[transition-state theory on rev-vdW-DF2//r²SCAN+rVV10] a-HfO2 (6.7 OH/nm²), MoO2Cl2 adsorbed, at a gas pressure of 10 Pa, in a 1.19 nm² simulation cell (remark: not checked against measurements; one patch of a glass that a learned potential made): log10(θ) at adsorption-desorption equilibrium for the intact molecule, 250 °C, reactions ignored = -0.7